Task: estimate the G0W0@r2SCAN + r2SCAN+rVV10 relaxation energies result for Ru replacing Ge in triclinic Ge4SeS3 [P-1, no. 2] (an ordered alloy, on the 2i site with 3 S neighbours at a mean 2.44 Å) (remark: less sure for a partly filled d or f shell; a charge may not be stable; not converged with the cell's size; not checked against measurements).
Answer: (0/-) level relative to the valence band maximum 1.21 eV and (-/2-) level relative to the valence band maximum 1.34 eV

Task: estimate the HSE result for In replacing Hf complexed with Nb replacing Hf in monoclinic hafnium dioxide [P21/c, no. 14] (in its lowest form at each charge) (remark: its two charges lie on unlike sites or axes; not checked against measurements).
Answer: (0/-) level relative to the valence band maximum 4.00 eV, ∂(ε(0/-1) − E_VBM)/∂P 17 meV/GPa and shift per unit pressure of the (0/-1) trap depth measured from the conduction band edge, EC − ET -16 meV/GPa

Task: estimate the HSE result for an interstitial Pt atom in InN (indium(III) nitride) (remark: an unsure finite-size correction; a lower state may be missing; spin-orbit coupling matters here, and is left out; less sure for a partly filled d or f shell; this method missed its lab check).
Answer: (2+/+) level relative to the valence band maximum 0.31 eV and (2+/+) level's depth below the conduction band minimum 0.37 eV

Q: What does DD-r2SCAN give for Nb replacing Ga in GaAs (gallium(III) arsenide) (in its lowest form at each charge)?
A: The (+/0) level relative to the valence band maximum is 0.25 eV, the ∂(ε(+1/0) − E_VBM)/∂P is -5 meV/GPa and the shift per unit pressure of the (+1/0) trap depth measured from the conduction band edge, EC − ET is 119 meV/GPa.

Task: estimate the G0W0@r2SCAN + r2SCAN relaxation energies result for Au on Mg's site in rutile MgF2 [P42/mnm] (remark: spin-orbit coupling matters here, and is left out; less sure for a partly filled d or f shell; the host's gap may be too narrow; not converged with the cell's size; not checked against measurements).
Answer: (0/-) level relative to the valence band maximum 7.38 eV

Q: What does r2SCAN with HSE06 band edges give for an interstitial Pd atom in monoclinic GaAl7N8 [Cm, no. 8] (an ordered alloy) (remark: a lower state may be missing; not converged with the cell's size; less sure for a partly filled d or f shell; the host's gap may be too narrow)?
A: The (+/0) level relative to the valence band maximum is 2.01 eV, the (+/0) level's depth below the conduction band minimum is 3.22 eV, the (0/-) level relative to the valence band maximum is 4.64 eV and the (0/-) level's depth below the conduction band minimum is 0.59 eV.

Task: estimate the HISS result for Ni on Hf's site in HfSiO4 [I41/amd] (net spin 2 μB at charge -2 and 1 μB at charge -3) (remark: this method missed its lab check).
Answer: (2-/3-) level relative to the valence band maximum 7.25 eV and (2-/3-) level's depth below the conduction band minimum 0.96 eV

Task: estimate the G0W0@r2SCAN + r2SCAN+rVV10 relaxation energies result for Sb on Cd's site in Mg3CdTe4 [P-43m] (an ordered alloy) (remark: spin-orbit coupling matters here, and is left out; a charge may not be stable; the host's gap may be too narrow; not converged with the cell's size; not checked against measurements).
Answer: (2+/+) level relative to the valence band maximum 0.41 eV

Q: What does DD-r2SCAN give for Al replacing Si complexed with a Si vacancy in 4H-carborundum (on the hexagonal site of Si and the quasi-cubic site of Si, net spin 1 μB at charge 0 and 2 μB at charge -1, in a metastable form at charge 0) (remark: the same atoms are lower as another defect; may be a broken-symmetry spin state; the spin is unsure; the pair isn't bound at some charges)?
A: The (0/-) level relative to the valence band maximum is 0.62 eV and the (0/-) level's depth below the conduction band minimum is 2.88 eV.

Q: What does r²SCAN give for a substitutional Al impurity complexed with a substitutional Ga impurity in Si (elemental silicon) (net spin 1 μB at charge -1 and 0 μB at charge -2) (remark: the pair isn't bound at some charges; this method missed its lab check)?
A: The (-/2-) level relative to the valence band maximum is 0.73 eV and the (-/2-) level's depth below the conduction band minimum is 0.04 eV.

Task: estimate the HISS result for C replacing Si complexed with Ge replacing Si in beta-trisilicon tetranitride [P63/m, no. 176] (net spin 1 μB at charge -1 and 0 μB at charge -2) (remark: this method missed its lab check).
Answer: (-/2-) level relative to the valence band maximum 4.78 eV and (-/2-) level's depth below the conduction band minimum 1.84 eV

Q: What does HSE give for a substitutional Tc impurity in Ge (germanium) (in its lowest form at each charge)?
A: The (0/-) level relative to the valence band maximum is 0.11 eV, the ∂(ε(0/-1) − E_VBM)/∂P is -5 meV/GPa and the shift per unit pressure of the (0/-1) trap depth measured from the conduction band edge, EC − ET is 55 meV/GPa.

Q: What does DD-r2SCAN give for a substitutional Re impurity in diamond (carbon) (net spin 1 μB at charge 0 and 0 μB at charge -1)?
A: The (0/-) level relative to the valence band maximum is 3.37 eV and the (0/-) level's depth below the conduction band minimum is 2.22 eV.

Q: What does r2SCAN with HSE06 band edges + a polaron self-interaction correction give for Ag on Mg's site in MgZn3Se4 [P-43m] (an ordered alloy) (remark: less sure for a partly filled d or f shell; may be too deep; the host's gap may be too narrow; this method missed its lab check)?
A: The (0/-) level relative to the valence band maximum is 0.93 eV and the (0/-) level's depth below the conduction band minimum is 1.71 eV.

Task: estimate the r²SCAN result for F on O's site next to a vacancy of O in α-quartz SiO2 [P3221] (net spin 1 μB at charge 0 and 0 μB at charge -1, in a metastable form at charge 0) (remark: it has rearranged away from the named sites; this method missed its lab check).
Answer: (0/-) level relative to the valence band maximum 3.51 eV and (0/-) level's depth below the conduction band minimum 3.10 eV

Task: estimate the DD-r2SCAN result for Al replacing Si complexed with B replacing Si in sinoite (disilicon dinitride oxide) (in its lowest form at each charge) (remark: its two charges lie on unlike sites or axes; not checked against measurements).
Answer: (+/0) level relative to the valence band maximum 0.93 eV, ∂(ε(+1/0) − E_VBM)/∂P 17 meV/GPa and shift per unit pressure of the (+1/0) trap depth measured from the conduction band edge, EC − ET 46 meV/GPa

Task: estimate the r²SCAN result for interstitial O in amorphous In-Zn-O with an In/Zn atomic ratio of 1/5 (at a site where it rests at charge 0 as a peroxide ion, with O bonded to In at 2.16 Å, In at 2.21 Å, and O bonded to Zn at 1.97 Å, Zn at 2.00 Å) (remark: a learned potential made the glass; not checked against measurements, and a related check on crystals missed; one site in one model; includes a lasting rearrangement of the glass).
Answer: (0/2-) level relative to the valence band maximum 0.10 eV

Q: What does HSE give for Ti replacing B in cubic boron monoarsenide [F-43m, no. 216] (net spin 1 μB at charge 0 and 2 μB at charge -1)?
A: The (0/-) level relative to the valence band maximum is 1.36 eV and the (0/-) level's depth below the conduction band minimum is 0.46 eV.

Q: What does HSE give for Si replacing S in triclinic Ge4Se3S [P-1, no. 2] (an ordered alloy) (remark: a charge may not be stable)?
A: The (2+/0) level relative to the valence band maximum is 0.27 eV and the (2+/0) level's depth below the conduction band minimum is 1.19 eV.

Q: What does DD-RSH-CAM give for Li replacing Sc in cubic scandium(III) oxide (on the 8a site with 6 O neighbours at a mean 2.12 Å) (remark: the host's gap may be too wide)?
A: The (3+/2+) level relative to the valence band maximum is 1.07 eV, the (3+/2+) level's depth below the conduction band minimum is 6.21 eV, the (2+/-) level relative to the valence band maximum is 1.98 eV, the (2+/-) level's depth below the conduction band minimum is 5.30 eV, the (-/2-) level relative to the valence band maximum is 2.20 eV and the (-/2-) level's depth below the conduction band minimum is 5.08 eV.

Task: estimate the PBEsol on r2SCAN geometries result for Pt dissolved interstitially in amorphous silicon nitride SiN:H with 20% H (mean over cells' lowest sites) (remark: not checked against measurements; the glass is a bond-switching model; charge or spin leaves the guest in some cells).
Answer: (0/-) level relative to the valence band maximum 2.81 eV

Q: What does PBEsol on r2SCAN geometries give for an extra Mo atom in amorphous HfAl2O5 (mean over cells' lowest sites) (remark: not checked against measurements; a learned potential made the glass; this method may prefer other sites)?
A: The (5+/4+) level relative to the valence band maximum is 1.85 eV and the (4+/3+) level relative to the valence band maximum is 1.94 eV.

Q: What does HSE give for Cd on Al's site in YAG (Y3Al5O12) [Ia-3d] (on the 16a site with 6 O neighbours at a mean 1.92 Å) (remark: a lower state may be missing; the host's gap may be too narrow; not checked against measurements)?
A: The (+/0) level relative to the valence band maximum is 0.82 eV, the (+/0) level's depth below the conduction band minimum is 5.47 eV, the (0/-) level relative to the valence band maximum is 1.12 eV and the (0/-) level's depth below the conduction band minimum is 5.17 eV.

Q: What does DD-RSH-CAM give for an interstitial As atom in rhombohedral antimony tritelluride (remark: an unsure finite-size correction; a lower state may be missing; spin-orbit coupling matters here, and is left out; a charge may not be stable; this method missed its lab check)?
A: The (3+/-) level relative to the valence band maximum is 0.04 eV and the (3+/-) level's depth below the conduction band minimum is 0.24 eV.

Task: estimate the DD-r2SCAN result for N replacing O complexed with a Ga vacancy in monoclinic gallia (on the Ga site with 4 O neighbours at a mean 1.84 Å and the O site with 3 Ga neighbours at a mean 1.87 Å, net spin 0 μB at charge -2 and 1 μB at charge -3) (remark: one charge is never the lowest (negative U); the pair isn't bound at some charges).
Answer: (2-/3-) level relative to the valence band maximum 3.39 eV and (2-/3-) level's depth below the conduction band minimum 2.15 eV

Task: estimate the r²SCAN result for an extra Zn atom in amorphous Zr2Al2O7 (mean over cells' lowest sites) (remark: not checked against measurements; a learned potential made the glass; charge or spin leaves the guest in some cells).
Answer: (2+/0) level relative to the valence band maximum 3.22 eV

Task: estimate the DD-RSH-CAM result for Na replacing Zn in inverse spinel dizinc stannate [P4122, no. 91] (on the 4a site with 6 O neighbours at a mean 2.12 Å) (remark: the host's gap may be too wide; this method missed its lab check).
Answer: (0/-) level relative to the valence band maximum 1.84 eV and (0/-) level's depth below the conduction band minimum 2.93 eV

Task: estimate the DD-r2SCAN result for Al replacing Ge complexed with Y replacing Ge in alpha-quartz germanium oxide [P3121, no. 152] (in its lowest form at each charge) (remark: not checked against measurements).
Answer: (0/-) level relative to the valence band maximum 3.83 eV, ∂(ε(0/-1) − E_VBM)/∂P 50 meV/GPa and shift per unit pressure of the (0/-1) trap depth measured from the conduction band edge, EC − ET -3 meV/GPa

Q: What does HSE give for C replacing Al in tetragonal InAlP2 [P-4m2, no. 115] (remark: a charge may not be stable; this method missed its lab check)?
A: The (+/0) level relative to the valence band maximum is 1.38 eV, the (+/0) level's depth below the conduction band minimum is 0.89 eV, the (0/-) level relative to the valence band maximum is 1.50 eV and the (0/-) level's depth below the conduction band minimum is 0.77 eV.

Task: estimate the DD-RSH-CAM result for Ir on Zn's site in zinc-blende ZnSe [F-43m] (remark: spin-orbit coupling matters here, and is left out; less sure for a partly filled d or f shell).
Answer: (2+/+) level relative to the valence band maximum 0.33 eV, (2+/+) level's depth below the conduction band minimum 2.75 eV, (+/0) level relative to the valence band maximum 0.78 eV, (+/0) level's depth below the conduction band minimum 2.30 eV, (0/-) level relative to the valence band maximum 2.49 eV and (0/-) level's depth below the conduction band minimum 0.59 eV

Q: What does r²SCAN give for N replacing O in C-type yttrium(III) oxide (net spin 0 μB at charge +1 and 1 μB at charge 0) (remark: one charge is never the lowest (negative U); the spin is unsure; this method missed its lab check)?
A: The (+/0) level relative to the valence band maximum is 0.57 eV and the (+/0) level's depth below the conduction band minimum is 4.11 eV.

Task: estimate the HSE result for Mg replacing Sb in stibnite antimony(III) sulfide [Pnma, no. 62] (on the 4c site with 6 S neighbours at a mean 2.84 Å) (remark: not checked against measurements).
Answer: (+/-) level relative to the valence band maximum 0.54 eV and (+/-) level's depth below the conduction band minimum 1.30 eV